Simulation summary

the reaction MoCl5* → MoCl4* + Cl* on Mo(110) precovered with 14.3 Zn per nm², 1.12 nm² cell by RPBE//rev-vdW-DF2 (remark: the clean surface's value is doubtful) → coverage-induced shift of the transition-state energy from its clean-surface value, both relative to the gas phase 3.11 eV
one Pt atom on free-standing pristine monolayer GaS by HSE06+rVV10 on r2SCAN+rVV10 geometries (remark: not checked against measurements) → E<sub>b</sub> for penetration through the sheet, from the most stable site 2.68 eV
In–P oxidation by H<sub>2</sub>O<sub>2</sub>(aq) in InP modeled as the InCl<sub>2</sub>(H<sub>2</sub>O)-PH<sub>2</sub> cluster, 3 further explicit waters, etchant at 1 mol/L, multistep oxidation by ωB97M-V/C-PCM//B3LYP-D4 (remark: this method missed its lab check; includes the metal's uptake of water; the metal may hold too few waters) → Gibbs free energy of the reactant complex relative to the separated reactants at 25 °C 14.2 kJ mol⁻¹, free energy ΔG at 25 °C of the first activated complex, for transfer of H, taking the separated reactants as zero 82.5 kJ mol⁻¹, Gibbs energy of the first intermediate relative to the separated reactants (with the bond whole and no new group other than water on the metal, 25 °C) 19.5 kJ/mol, ΔG‡ of TS2 (In–O bond making with H transfer, 25 °C) measured from the separated reactants 81.7 kJ mol⁻¹, Gibbs free energy of the second intermediate (bond intact, new non-water ligand on the metal) relative to the separated reactants at 25 °C 12.9 kJ mol⁻¹, G(product complex) − G(separated reactants) at 25 °C -345.0 kJ mol⁻¹
aqueous oxidation of the Si-Si bond of SiF-Si under the dimer of a nine-atom cage cut from Si(100) and capped with H (a cluster model of silicon) by HO2⁻, 3 further explicit waters, etchant at 1 mol/L, multistep oxidation by ωB97M-V/C-PCM//B3LYP-D4 (remark: this method missed its lab check; the change with temperature is unreliable) → log10 of the Eyring rate constant per bond (s⁻¹) at 80 °C and 1 M etchant 7.5
B3-type Ga<sub>0.75</sub>Sc<sub>0.25</sub>N with Al at 33.3% cation-site occupancy, stress-free, one quasi-random Ga20Al16Sc12N48 cell by r2SCAN+rVV10 (remark: not checked against measurements) → total energy relative to the wurtzite structure 64.7 meV per formula unit
gaseous Ti(C5Me5)(OMe)2, name: dimethoxo(pentamethylcyclopentadienyl)titanium by ωB97M-V//ωB97X-D3(BJ) → change in cation energy upon geometry optimization from the neutral structure -0.19 eV
isolated Mg⁰–K⁰ atom pair, lowest electronic state found, classical scattering by the repulsive part of the potential, Mg striking K at rest, by laboratory energy by scalar-relativistic r2SCAN (remark: not checked against measurements) → nuclear stopping cross-section S<sub>n</sub>(E) at E = 162 eV 247 eV Å², nuclear stopping cross-section S<sub>n</sub>(E) at E = 486 eV 369 eV Å², nuclear stopping cross-section S<sub>n</sub>(E) at E = 1622 eV 549 eV Å², nuclear stopping cross-section S<sub>n</sub>(E) at E = 4865 eV 682 eV Å²
(2×1)-reconstructed Si(100) surface with each dimer capped by one OH and one H and all OH on the same side of the row, band of the Si-H stretch of SiH bonded to three Si (2 modes per cell) at the reacting site after the step O-H* + MoO2Cl2 → O-MoO2Cl* + HCl, 1.2 nm² cell by rev-vdW-DF2 (remark: the product may have lower forms) → intensity-weighted mean harmonic frequency 2102 cm⁻¹
a free-standing (110) film of 12 cation layers cut from cubic (Fm-3m) ZrO2, bare, held to its symmetry by LDA on r2SCAN+rVV10 geometries (remark: not checked against measurements) → energy of the uncleaved crystal above the bulk monoclinic phase (space group P21/c) 94.9 meV per cation
the reaction SiIN(C(CH3)(NCH(CH3)2))(CH(CH3)2)* → iPr-amd* + SiI* on Ni/Si-terminated NiSi(111), iPr-amd: N,N'-diisopropylacetamidinate by rev-vdW-DF2 (remark: the saddle has no imaginary mode on a rigid slab; the saddle is mainly another motion than the bond's breaking) → length of the breaking N-Si bond in the transition state 1.99 Å, net Bader charge of the adsorbate at the transition state -0.55 e, ΔE<sub>ZPE</sub>‡ for the forward reaction 0.03 eV
amorphous In-Zn oxide (In:Zn = 1:2), Zn atom (neighbours O at 1.88, 1.92 and 1.92 Å; nearest metal Zn at 3.05 Å; 2.42 Å from the defect) at an O vacancy (charge +1; the missing O was bonded to 1 In and 3 Zn; nearest metals In at 2.2 Å, Zn at 2.4 Å, Zn at 2.5 Å, Zn at 2.6 Å and Zn at 3.3 Å) by LAK on r2SCAN geometries (remark: not checked against measurements; a learned potential made the glass; the structure isn't a minimum in HSE06; it may ionize in a larger cell; the isotropic part lacks core polarization; this form is never the stable one in HSE06) → contact hyperfine coupling to the Zn-67 nucleus 4.6 MHz, principal ⁶⁷Zn HFCC (smallest in magnitude) 1.0 MHz, intermediate-magnitude principal value of the ⁶⁷Zn hyperfine tensor 2.1 MHz, largest-magnitude principal value of the ⁶⁷Zn hyperfine tensor 10.8 MHz
tetragonal (P42/nmc) ZrO2 with Y on 3.12% of the cation sites and V on 3.12% of the cation sites, stress-free, one quasi-random Zr30YVO64 cell by DFT (r2SCAN) (remark: not checked against measurements) → direction-averaged optical permittivity 5.09
AlF<sub>3</sub>/α-AlF<sub>3</sub>(01-12) with one AlF<sub>3</sub> unit added, reaction Al(acac)3* → Al(acac)3(g) at the added Al atom (originally bonded to 5 F), 1.92 nm² cell by HSE06-D3(BJ)//r2SCAN+rVV10 (remark: not checked against measurements; a state may be metastable; crowded by its periodic images) → energy required for desorption of the etch product 3.49 eV
SiH<sub>2</sub>Cl<sub>2</sub> + N<sub>2</sub>H<sub>4</sub> → SiH<sub>2</sub>ClNHNH<sub>2</sub> + HCl (gas-phase protonolysis) by PBE0-D3(BJ)//ωB97X-D3(BJ) (remark: the same calculation in ωB97M-V missed its lab check on activation energies; the saddle lies below the separated products) → enthalpic barrier at 298 K from infinitely separated reactants along the singlet reaction path 15.2 kJ mol⁻¹
amorphous Si3N4 with 4.3 NH2 and 4.3 NH per nm², reaction N-H* + Ru(EtCp)2 → N-Ru(EtCp)* + EtCpH (Ru(EtCp)2 = bis(ethylcyclopentadienyl)ruthenium) at a full inhibitor layer of dichlorodimethylsilane (bound by SiMe2Cl2 + H* → SiC2H6Cl* + HCl; 2.6 per nm²), less one molecule per cell,, 1.16 nm² cell by r2SCAN+rVV10 (remark: not checked against measurements; its edge-sharing tetrahedra may be unusually reactive; one patch of a glass that a learned potential made; the slab has a lower form) → E<sub>TS</sub> relative to the separated reactants 1.90 eV, activation barrier from the adsorbed state 2.82 eV, shift of the transition-state energy by the inhibitor, inhibited less uninhibited surface, each at its best site 0.28 eV, ΔE<sub>rxn</sub> (separated reactants → adsorbed products) 0.88 eV, overall reaction energy, separated reactants to separated products 1.99 eV
InEt3 adsorbed on hydroxylated β-Ga2O3(010), with 5.8 terminal OH and 5.8 bridging OH per nm², coverage 0.73 per nm², intact by r2SCAN+rVV10 → net Bader charge of the adsorbate -0.03 e, ΔE<sub>vac</sub> on adsorption 0.40 eV
Al-terminated Al<sub>3</sub>Ta(110) surface with one Al atom at 5.3 Å depth replaced by I by BEEF-vdW on rescaled rev-vdW-DF2 geometries (remark: the same calculation in rev-vdW-DF2 missed its lab check on pure metals) → E<sub>f</sub>(I_Al) vs. HI(g) − 0.5 H<sub>2</sub>(g) and solid Al 4.32 eV
La<sub>2</sub>O<sub>3</sub> (0001) facet (hexagonal phase, hydroxylated with OH, rearranged) with F in place of OH at an areal density of 7.5 nm⁻², removal of one surface atom as LaF3(g), 1.20 nm² cell by r2SCAN+rVV10 (remark: not checked against measurements; an upper bound) → energy required for removal at the least strongly held site found, any ligands being taken from the surface 7.02 eV
Si2N2O (Cmc21), vacancy of N, net spin 0 μB at charge +1 and 1 μB at charge 0 by DD-r2SCAN (remark: the same atoms are lower as another defect) → (+1/0) CTL above the VBM 3.82 eV, (+1/0) CTL below the CBM 4.23 eV
InGaZnO<sub>4</sub> in the amorphous phase, O atom (bonded to 1 In, 1 Ga and 1 Zn; 3.16 Å from the defect) at interstitial H (charge -1; as H on metal; nearest metals Zn at 1.6 Å, Zn at 1.7 Å, Ga at 2.5 Å, Ga at 2.8 Å and In at 3.5 Å) by LAK on r2SCAN geometries (remark: such values missed their lab check; a learned potential made the glass; usually not the lowest form at this charge; includes a lasting rearrangement of the glass) → NQCC C_Q for ¹⁷O 5.01 MHz
CHCN adsorbed on Cu(111) by rev-vdW-DF2 (remark: this method missed its lab check) → formation energy taking CH<sub>4</sub>(g), NH<sub>3</sub>(g) and H<sub>2</sub>(g) as reference states 4.47 eV
IrH(CO)<sub>4</sub> + Si<sub>2</sub>H<sub>6</sub> → Ir(SiH<sub>3</sub>)(CO)<sub>4</sub> + SiH<sub>4</sub> (silylation, gas phase) by r2SCAN-D4//ωB97X-D3(BJ) (remark: not checked against measurements) → enthalpy change of the reaction at 298 K -32.9 kJ mol⁻¹
amorphous indium gallium oxide (In:Ga = 1:2 in atomic ratio) with interstitial hydrogen, 180-atom sample no. 2 by DFT (r2SCAN) (remark: a learned potential made the glass; the activation energy is too high, to judge by measurements) → long-range migration barrier from the lowest-energy site, charge state +1 1.29 eV
methylated amorphous SiO2 (a model of SiOCH), with 2.8 Si-CH3 and 1.4 OH per nm², SiH2I2 adsorbed, 1.45 nm² cell by transition-state theory on ωB97M-V//r2SCAN+rVV10 (remark: not checked against measurements; one patch of a glass that a learned potential made; the slab may have a lower form) → Arrhenius activation energy of molecular desorption at 250 °C 0.54 eV, log10(k<sub>des</sub>/s⁻¹) for molecular desorption at 150 °C 10.5, log10(k<sub>des</sub>/s⁻¹) for molecular desorption at 250 °C 11.8, log10(k<sub>des</sub>/s⁻¹) for molecular desorption at 350 °C 12.6, log10(k<sub>des</sub>/s⁻¹) for molecular desorption at 450 °C 13.2